DFT results

tetragonal Pd9CuSn2 in P4/mmm
functional: r2SCAN+SOC
DOS within ~0.4 eV of EF: 0.736 states/eV per atom

trigonal Co5Ni3Ag2 in P3m1
functional: rMS-RPBEl
DOS within ~0.4 eV of EF: 0.788 states/eV per atom
spin polarization P close to the Fermi level: -61.35 %
maximum atom-resolved spin moment: 1.902 μ_B

tetragonal Ca3ZrPd4 in P4/mmm, niobium atom occupying a zirconium lattice site (NbZr), on 1 of 4 sublattice sites
functional: PBEsol
DOS within ~0.4 eV of EF: 0.510 states/eV per atom

cubic Nb3Te in Pm-3n, selenium atom occupying a tellurium lattice site (SeTe), 6.25% Se doping
functional: PBEsol
DOS within ~0.4 eV of EF: 0.533 states/eV per atom

YCoAl5 in P4/mmm
functional: HSE06
DOS within ~0.4 eV of EF: 0.239 states/eV per atom

hexagonal ZrAgCu in P-6m2
functional: HSE06
DOS within ~0.4 eV of EF: 0.553 states/eV per atom

triclinic Au10Zn2Bi in P-1, aluminum atom occupying a zinc lattice site (AlZn) (site 1 of 2), on 1 of 4 sublattice sites
functional: r²SCAN
DOS within ~0.4 eV of EF: 0.306 states/eV per atom

rhombohedral HfTi7C4N4 in R3m, bismuth atom occupying a titanium lattice site (BiTi) (site 6 of 7), 4.76% Bi doping
functional: mBEEF
DOS within ~0.4 eV of EF: 0.282 states/eV per atom

hexagonal Ti3InN2 in P63/mmc, neutral vacant titanium site (VTi) (3-fold site), 48-atom supercell
functional: r2SCAN+SOC
DOS within ~0.4 eV of EF: 0.474 states/eV per atom

WCo2Ni in P4/mmm, Fe substituting for Ni, 1 in 8
functional: r²SCAN
remark: doubtful: the average over energy may be far from the value at the Fermi level itself, and can even change the other way
DOS within ~0.4 eV of EF: 0.736 states/eV per atom

MgZr2Pd9 in P4/mmm, neutral Mg-on-Pd antisite (site 2 of 4), 24-atom cell
functional: PBEsol
DOS within ~0.4 eV of EF: 0.304 states/eV per atom

A-site-ordered perovskite LaFe4Cu3O12, neutral lanthanum-on-copper antisite defect (LaCu), 40-atom supercell
functional: PBEsol
DOS within ~0.4 eV of EF: 0.604 states/eV per atom
spin polarization P close to the Fermi level: -25.15 %
total magnetization of the cell: 18.9 μ_B
maximum atom-resolved spin moment: 2.037 μ_B

hexagonal Mg2TaAlB8 in P6/mmm
functional: PBEsol
DOS within ~0.4 eV of EF: 0.156 states/eV per atom

monoclinic HfZr2NbN4 in P2/m
functional: r²SCAN
DOS within ~0.4 eV of EF: 0.357 states/eV per atom

tetragonal Ni2AgAl3 in P4/mmm, neutral nitrogen at an interstitial site (N_i), 24-atom supercell
functional: TASK
DOS within ~0.4 eV of EF: 0.334 states/eV per atom

tetragonal MnFeSi2 in P4/mmm, zinc atom occupying an iron lattice site (ZnFe), on 1 of 8 sublattice sites
functional: r2SCAN+rVV10
DOS within ~0.4 eV of EF: 0.603 states/eV per atom

trigonal HfZr3Al2C2 in P3m1
functional: LDA
DOS within ~0.4 eV of EF: 0.392 states/eV per atom

rhombohedral HfZn3Ga3 in R-3m
functional: r²SCAN
DOS within ~0.4 eV of EF: 0.258 states/eV per atom

Pt7Ag6 in R-3m, neutral Ag vacancy (16-fold site), 52-atom cell
functional: r²SCAN
DOS within ~0.4 eV of EF: 0.479 states/eV per atom

monoclinic MnFe3PtNi3 in Cm
functional: HSE06
remark: not the ground state
DOS within ~0.4 eV of EF: 0.360 states/eV per atom
spin polarization P close to the Fermi level: -45.64 %
maximum atom-resolved spin moment: 3.868 μ_B

monoclinic La4RhPtTe2 in P2/m, neutral vacant lanthanum site (VLa) (next to 2 Pt, 1 Rh and 3 Te), 32-atom supercell
functional: optB88-vdW
DOS within ~0.4 eV of EF: 0.590 states/eV per atom

D019 MoCo3 in P63/mmc
functional: HISS
DOS within ~0.4 eV of EF: 0.537 states/eV per atom
spin polarization P close to the Fermi level: 21.11 %
maximum atom-resolved spin moment: 1.649 μ_B

Co2AuTe4 in I41/amd
functional: WC
DOS within ~0.4 eV of EF: 0.491 states/eV per atom

Zr3Ti2TaN6 in C2/m, O substituting for N (site 2 of 2), 1 in 18
functional: r2SCAN+SOC
DOS within ~0.4 eV of EF: 0.384 states/eV per atom